Computed values

TiV2Au2C2 (#166) by DFT-r2SCAN -> net spin moment 0.0 μB per atom
TaPt2(015) surface (#71) by DFT-r2SCAN -> E_vac − EF 5.0 eV